DFT results

[DFT (PBEsol)] Zr₃SnN in Cmcm, P_N, 1 out of 6: electronic density of states near the Fermi level (within about 0.4 eV) = 0.515 states/eV per atom
[DFT-LDA] Ba2GaSi3 in Fmmm, neutral Ga interstitial, 24-atom cell, from the pure elements (remark: doubtful: it includes the strain energy of another functional's geometry): formation energy E_f = 2.84 eV
[hybrid DFT (HSE06)] MoGeO₂ in R-3m (remark: doubtful: it includes the strain energy of another functional's geometry): E_form = -1.11 eV/atom
[DFT (PBEsol)] Ruddlesden–Popper Sr₃Ti₂O₇, Se_O (site 1 of 3), 1 out of 28: substitution energy E_sub = 5.29 eV
[hybrid DFT (HSE06)] CaMg₄Sn₃ in P4/mmm, Cd_Mg, Cd doping level: 25%: electronic density of states near the Fermi level (within about 0.4 eV) = 0.200 states/eV per atom
[hybrid DFT (HSE06)] (010) In₂Te surface in Cmcm, 6.5 Å thick film: electronic density of states near the Fermi level (within about 0.2 eV) = 0.294 states/eV per atom
[MACE-MPA-0+D3(BJ) (machine-learned potential)] Zr₂Sn₃S₇Se₃ in Cm: frequency of the lowest Γ-point optical mode (negative values denote imaginary frequencies) = 37.99 cm-1
[r2SCAN+SOC] Mg₅Au₃ in I4/mcm, Zn_Au (next to 10 Mg), Zn doping level: 16.7% (remark: doubtful): electronic density of states near the Fermi level (within about 0.4 eV) = 0.232 states/eV per atom
[DFT (PBEsol)] Co4CuGa5 in P4/mmm, (110) surface, 8.0 Å film: calculated bandgap energy = 0.00 eV
[r2SCAN-L] Sc₄RuCu in P4/mmm: electronic density of states near the Fermi level (within about 0.4 eV) = 0.969 states/eV per atom
[DFT (r2SCAN)] YAuIn in P31m, neutral Y_In, 27 atoms per supercell, pure elements as reference: formation energy E_f = 0.55 eV
[PET-MAD-S 1.6 (machine-learned potential)] (100) AuAg₂SiSe₄ surface in I-42m, 8.7 Å thick film: surface energy = 0.27 J/m²